Calculated properties

Crystal & Case & Functional & Remark & Result \\
\hline
surface reaction Si2H6* → SiH3SiH2* + H* over IrSi(011), Si-terminated, axes b < a < c, with a preadsorbed F density of 5.1 per nm² & A = 1.57 nm² & optB88-vdW//rev-vdW-DF2 & the same calculation in rev-vdW-DF2 missed its lab check on clean surfaces' barriers; an adsorbed state may be short-lived; it may split as it lands & activation energy from the adsorbed reactant 0.14 eV \\
one adsorbed chromium atom at a step with a triangular microfacet (B type) on the (111) surface of platinum & - & RPBE & - & adsorption energy difference between the foot of the step and the terrace (step minus terrace, negative if the step is favored) -0.611 eV \\
RhCp(CO)2 adsorbed on Rh(211) precovered with 7.3 CO per nm² & 1.78 nm² cell & optB88-vdW//rev-vdW-DF2 & the same calculation in rev-vdW-DF2 missed its lab check on clean surfaces; a bond is so stretched that an adsorbate may be little more than its pieces; it may split as it lands & change in E_ads with respect to the pristine surface (positive = less strongly bound) 1.23 eV \\
reaction Ru(EtCp)(dmpd)(g) + 29/2 O2(g) → Ru(s) + 14 CO2(g) + 9 H2(g) + H2O(g) & dmpd: 2,4-dimethylpentadienyl & rev-vdW-DF2 & this method missed its lab check, putting depositions too far uphill & electronic contribution to the reaction energy -56.70 eV; ΔrG at 200 °C, pi = 1 bar for every gas -62.59 eV; ΔrG at 300 °C, pi = 1 bar for every gas -63.56 eV; ΔrG at 400 °C, pi = 1 bar for every gas -64.56 eV \\